DFT results

At the PBEsol level, the band of the symmetric Si-C stretch of CH3 bonded to Si (mixed with the symmetric Si-O stretch of O bonded to two Si; one mode per cell) at the reacting site before the step O-SiMe3* + SiH2Cl2 → O-SiH2Cl* + SiMe3Cl (earlier: SiMe3(NMe2) binds at O-H and loses NMe2 as HNMe2) on Q³ α-cristobalite SiO2(101) surface (4.9 SiOH nm⁻²) (cell area 1.6 nm²) (remark: not checked against measurements; less sure, as it couples to atoms that were held; rough, from few k-points) shows an IR intensity per cell summed over both in-plane directions of 1.1 km/mol.